Calculated properties

LDA gives trigonal MgH6Cu3O6Cl2 in P-3m1 a calculated widest gap near the Fermi level of 2.166 eV and a calculated gap between filled and empty levels of 0.000 eV.